First-principles data

amorphous InGaZnO_x (In/Ga/Zn molar ratio 2/1/1), nearest metal to an H on metal at interstitial H (charge -1); LAK ΔSCF on r2SCAN geometries (remark: not checked against measurements; a learned potential made the glass; some sites aren't minima in HSE06; some sites include a lasting rearrangement of the glass; most sites probably have a lower form); In 3d XPS BE shift variability between sites where the probed atom is In (1 SD, n = 14): 0.24 eV